AlH2(iPr-amd) adsorbed on Al-terminated Ni2Al3(10-11), iPr-amd: N,N'-diisopropylacetamidinate; optB88-vdW//rev-vdW-DF2 (remark: the same calculation in rev-vdW-DF2 missed its lab check); adsorption energy (negative if bound) -2.27 eV; formation energy (against Al(s), CH4(g), NH3(g) and H2(g)) 3.67 eV
H2 adsorbed on Rh(211) precovered with 2.2 (EtCp) per nm², 1.78 nm² cell; rev-vdW-DF2 (remark: this method missed its lab check on clean surfaces; it may split as it lands; the search may have missed a lower arrangement of the layer); adsorption energy (negative if bound) -0.11 eV
Al(CH2CHCH2)I2 adsorbed on Al-terminated NiAl(100); rev-vdW-DF2 (remark: this method missed its lab check); adsorption energy (negative if bound) -3.76 eV; formation energy (against Al(s), CH4(g), HI(g) and H2(g)) -2.30 eV
W(NtBu)2(NMe2)2 adsorbed on bare β-Ga2O3(010), coverage 0.49 per nm², intact; r2SCAN+rVV10 (remark: not checked against measurements; the surface is metastable, as it has a lower form); adsorption energy (negative if bound) -4.49 eV
MoO2Br2* on B-precovered Mo(110), 23.2 B nm⁻², surface cell area 1.12 nm²; optB88-vdW//rev-vdW-DF2 (remark: the same calculation in rev-vdW-DF2 missed its lab check on clean surfaces; a ligand has nearly left the adsorbed molecule); adsorption energy (negative if bound) -2.01 eV
AsH3 adsorbed on fluorinated bixbyite Y2O3(111), with 3.1 bridging F per nm², coverage 0.52 per nm², intact; ωB97M-V//r2SCAN+rVV10 (remark: not checked against measurements); adsorption energy (negative if bound) -0.53 eV
Ta(NtBu)(NEt2)3 adsorbed on Si0.5Ge0.5(100), with OH on each dimer's Si and H on its Ge, on alternate sides of the row, coverage 0.41 per nm², intact; RPBE-D3//r2SCAN+rVV10 (remark: not checked against measurements; one random arrangement of the alloy); adsorption energy (negative if bound) -1.09 eV
MeCpH adsorbed on Al-terminated D023-ZrAl3(110), MeCpH: 1-methylcyclopentadiene; optB88-vdW//rev-vdW-DF2 (remark: the same calculation in rev-vdW-DF2 missed its lab check); adsorption energy (negative if bound) -1.22 eV; formation energy (against CH4(g) and H2(g)) 5.23 eV
SiMe3(NMe2) adsorbed on α-cristobalite SiO2(101) with 4.9 Cl per nm², coverage 0.61 per nm², intact; RPBE-D3//r2SCAN+rVV10 (remark: not checked against measurements); adsorption energy (negative if bound) -0.40 eV
Ni(acac)2 adsorbed on Ni/Si-terminated NiSi(111) precovered with 5.2 Cl per nm², 1.54 nm² cell, acac: acetylacetonate; rev-vdW-DF2 (remark: this method missed its lab check on clean surfaces; the layer rearranges into a higher form than its reference, and a lower one may exist; the search may have missed a lower arrangement of the layer); adsorption energy (negative if bound) -1.25 eV; change in adsorption energy from the clean surface (positive if weaker) 1.21 eV
ZrCl4 on the clean zb-ZnS(110) surface, 0.82 intact molecules per nm²; HSE06-D3//r2SCAN+rVV10 (remark: the same calculation in r2SCAN+rVV10 missed its lab check); adsorption energy (negative if bound) -1.61 eV
PDMAT adsorption on bare Al(111), 0.91 intact molecules per nm²; rev-vdW-DF2 (remark: the same calculation in r2SCAN+rVV10 missed its lab check); adsorption energy (negative if bound) -0.85 eV